First-principles data

* dimagnesium silicide (Mg₂Si) in #225: hybrid DFT (HSE06) calculated smallest direct band-gap energy E_g,dir 2.54 eV, density ρ 2.00 g/cm^3, decomposition energy (negative if stable) -68 meV/atom [expt.: smallest direct gap 2.17 eV, density 1.94 g/cm³ (300 K)]